Simulation summary

HSE06 gives Pm on Cu's site in Cu3VTe3S in R3m (remark: further charges may be stable; 4f levels left out) a charge-state transition level (+/0) referenced to the VBM of 0.07 eV and a charge-state transition level (+/0) under the CBM of 0.98 eV.
r2SCAN with HSE06 band edges gives Li on Zn's site in BaZnF4 in Cmc21 (in the growth that favours it most) (remark: further charges may be stable) an E_form at the VBM (q = 0) of 0.48 eV.
r²SCAN predicts that NaC2O3N2H3 in P21/m has a root-mean-square displacement of Na along one axis at 298 K of 0.139 Å, a root-mean-square displacement of C along one axis at 298 K of 0.133 Å, a root-mean-square displacement of O along one axis at 298 K of 0.145 Å, a root-mean-square displacement of N along one axis at 298 K of 0.129 Å and a root-mean-square displacement of H along one axis at 298 K of 0.194 Å.
r²SCAN gives CaMg6O8V in P4/mmm a velocity of the slowest spin waves of 0.70 km/s.
r²SCAN predicts that AuNiPdZn3Zr3 in P-6 has an electric field gradient (EFG) V_zz at gold nuclei of 16.5 ×10²¹ V/m², an electric field gradient asymmetry η at the gold nucleus of 0.00, an Au quadrupolar coupling constant C_Q (absolute value) of 218 MHz and a highest Au NQR frequency of 109 MHz.
MS2 predicts that antifluorite Mg2Sn has an elastic tensor component C33 of 79.0 GPa, an elastic tensor component C44 of 34.9 GPa and an elastic tensor component C66 of 34.9 GPa. When it is measured, the C44 is 36.6 GPa (300 K).
r²SCAN predicts that CoCuPt6 in Fm-3m has a ⟨V_Bader⟩(Co) of 9.7 Å³, a ⟨V_Bader⟩(Pt) of 16.0 Å³ and a ⟨V_Bader⟩(Cu) of 9.8 Å³.
HSE06 + SOC gives holes in 2H-MoSe2 in P63/mmc a largest ratio of power factor to scattering time at 300 K of 7.4 ×10¹⁰ W/(m K² s).